| Compound | Space group | Theory | Effective mass of electrons [m0] |
|---|---|---|---|
| NaCl-type magnesium selenide | - | AM05 | 0.29 |
| ordered Mg₀.₅Zn₀.₅SnO₃ | R3 | DFT-PBE | 0.24 |